We ran GFN1-xTB (tight binding) on WMo2ReS8 (Pmm2) (remark: doubtful: it relaxed to a cell whose proportions differ from the given one's by over 8%) and found that its density of states N(E) averaged over approximately EF ± 0.4 eV is 0.215 states/eV per atom.
When B2 MnPd is calculated with PBE (remark: doubtful), the density of states N(E) averaged over approximately EF ± 0.4 eV is 0.593 states/eV per atom.
We ran PW91 on Mg2LaNi9 (R-3m) and found that its density of states N(E) averaged over approximately EF ± 0.4 eV is 1.041 states/eV per atom and its highest spin magnetic moment among all atomic sites is 0.000 μ_B.
When AgGaNi8Zr2 (R3m) is calculated with PBE, the density of states N(E) averaged over approximately EF ± 0.4 eV is 0.770 states/eV per atom.
We ran r²SCAN on Al11Ti3W2 (P4mm) and found that its density of states N(E) averaged over approximately EF ± 0.4 eV is 0.360 states/eV per atom.
When La-123 (Ba2Cu3LaO7) is calculated with LDA (remark: doubtful), the density of states N(E) averaged over approximately EF ± 0.4 eV is 0.352 states/eV per atom.
We ran PBE on ordered WGe0.6Si1.4 (Fmm2) ([100] axis strained uniaxially by -2%) and found that its density of states N(E) averaged over approximately EF ± 0.4 eV is 0.182 states/eV per atom, its strain energy per atom is 7.836 meV/atom and its tension-positive uniaxial stress is -8.876 GPa.
When As3B2In (P-3m1) is calculated with PBE+D3(BJ), the density of states N(E) averaged over approximately EF ± 0.4 eV is 0.363 states/eV per atom.
When Al2Be2CdNi (Pm) (at 12 gigapascals) is calculated with PBE, the density of states N(E) averaged over approximately EF ± 0.4 eV is 0.314 states/eV per atom.
When TiV3O8 (Cm) (-3.6% biaxial strain in the (001) plane, other dimensions held) is calculated with r²SCAN, the density of states N(E) averaged over approximately EF ± 0.4 eV is 0.245 states/eV per atom, the spin polarization near the Fermi level is 99.59 %, the highest spin magnetic moment among all atomic sites is 1.181 μ_B, the strain energy per atom is 49.51 meV/atom and the average of the two in-plane principal stresses (tension taken as positive) is -20.17 GPa.
When Ti5Si3C (P63/mcm) (+1.5% biaxial strain in the (0001) plane) is calculated with PBEsol, the density of states N(E) averaged over approximately EF ± 0.4 eV is 0.579 states/eV per atom, the strain energy per atom is 7.042 meV/atom and the average of the two in-plane principal stresses (tension taken as positive) is 5.646 GPa.
When GeMoO5 (Pmn2_1) is calculated with LDA, the density of states N(E) averaged over approximately EF ± 0.4 eV is 0.157 states/eV per atom.
We ran PBE on ordered Sb2Te0.5Se0.5 (P-3m1) (remark: doubtful) and found that its density of states N(E) averaged over approximately EF ± 0.4 eV is 0.439 states/eV per atom.
When Sc5Y2N7 (R-3m) (on the lattice of Sc5In2N7) is calculated with PBE, the density of states N(E) averaged over approximately EF ± 0.4 eV is 0.040 states/eV per atom.
We ran WC on Co4Fe7Ni3 (P4/mmm) and found that its density of states N(E) averaged over approximately EF ± 0.4 eV is 1.013 states/eV per atom, its spin polarization near the Fermi level is -69.46 % and its highest spin magnetic moment among all atomic sites is 2.736 μ_B.
We ran PBEsol on N7Ti6Zr (C2/m) (+1.5% biaxial (001) strain at constant perpendicular cell length) and found that its density of states N(E) averaged over approximately EF ± 0.4 eV is 0.422 states/eV per atom, its strain energy per atom is 9.022 meV/atom and its average of the two in-plane principal stresses (tension taken as positive) is 9.857 GPa.